DFT results

[PET-OMat-S (machine-learned potential)] Ba2Al7Sn in P-4m2: c44 = 36.74 GPa, polycrystalline Poisson's ratio ν (Hill average) = 0.270, aggregate compressional wave velocity VP = 4.639 km s⁻¹, transverse wave speed cT in a polycrystalline solid = 2.603 km s⁻¹, Debye temperature from elastic constants = 295.7 K
[PBEsol] B2PSb in P3m1: c44 = 88.51 GPa, polycrystalline Poisson's ratio ν (Hill average) = 0.180, Vickers hardness (empirical model) = 15.85 GPa, aggregate compressional wave velocity VP = 7.362 km s⁻¹, transverse wave speed cT in a polycrystalline solid = 4.598 km s⁻¹, Debye temperature from elastic constants = 617.3 K
[PET-OMat-S (machine-learned potential)] Au5NiSb in P4/mmm, with the lattice vectors of Au5NiAs: c44 = 41.03 GPa, polycrystalline Poisson's ratio ν (Hill average) = 0.407, aggregate compressional wave velocity VP = 3.420 km s⁻¹, transverse wave speed cT in a polycrystalline solid = 1.352 km s⁻¹, Debye temperature from elastic constants = 173.4 K
[LDA] Re3Ir in Pm-3m, with the lattice vectors of Mn3Ir: c44 = 653.7 GPa, polycrystalline Poisson's ratio ν (Hill average) = 0.311, aggregate compressional wave velocity VP = 7.848 km s⁻¹, transverse wave speed cT in a polycrystalline solid = 4.108 km s⁻¹, Debye temperature from elastic constants = 613.0 K
[PET-OMat-S (machine-learned potential)] VMo2Si3C6 in P3m1: c44 = 46.45 GPa, polycrystalline Poisson's ratio ν (Hill average) = 0.339, aggregate compressional wave velocity VP = 7.831 km s⁻¹, transverse wave speed cT in a polycrystalline solid = 3.864 km s⁻¹, Debye temperature from elastic constants = 573.2 K
[EAM (force field)] Fe2Co2Ni in R3m: c44 = 41.62 GPa, polycrystalline Poisson's ratio ν (Hill average) = 0.354, aggregate compressional wave velocity VP = 4.960 km s⁻¹, transverse wave speed cT in a polycrystalline solid = 2.360 km s⁻¹, Debye temperature from elastic constants = 352.3 K
[SevenNet-0 (machine-learned potential)] Y2AsSb in P4/mmm: c44 = 15.89 GPa, polycrystalline Poisson's ratio ν (Hill average) = 0.326, aggregate compressional wave velocity VP = 4.258 km s⁻¹, transverse wave speed cT in a polycrystalline solid = 2.164 km s⁻¹, Debye temperature from elastic constants = 238.9 K
[PET-MAD-S 1.6+D3(BJ) (machine-learned potential)] GaBN2 in P-6m2: c44 = 3.02 GPa, polycrystalline Poisson's ratio ν (Hill average) = 0.399
[r2SCAN] MgHg4S3Se2 in R3m: c44 = 13.03 GPa, polycrystalline Poisson's ratio ν (Hill average) = 0.374, aggregate compressional wave velocity VP = 3.328 km s⁻¹, transverse wave speed cT in a polycrystalline solid = 1.490 km s⁻¹, Debye temperature from elastic constants = 167.5 K
[PET-OMat-S (machine-learned potential)] Co2FePd in P4/nmm: c44 = 107.0 GPa, polycrystalline Poisson's ratio ν (Hill average) = 0.331, aggregate compressional wave velocity VP = 5.243 km s⁻¹, transverse wave speed cT in a polycrystalline solid = 2.637 km s⁻¹, Debye temperature from elastic constants = 380.8 K
[MACE-MPA-0 (machine-learned potential)] Ta2MoCo9 in R3m: c44 = 94.06 GPa, polycrystalline Poisson's ratio ν (Hill average) = 0.298, aggregate compressional wave velocity VP = 5.745 km s⁻¹, transverse wave speed cT in a polycrystalline solid = 3.083 km s⁻¹, Debye temperature from elastic constants = 448.1 K
[PET-OMAD-S (machine-learned potential)] Sc8HfP6 in R-3, at a pressure of 1.5 GPa: c44 = 55.28 GPa, polycrystalline Poisson's ratio ν (Hill average) = 0.252, aggregate compressional wave velocity VP = 4.907 km s⁻¹, transverse wave speed cT in a polycrystalline solid = 2.824 km s⁻¹, Debye temperature from elastic constants = 346.7 K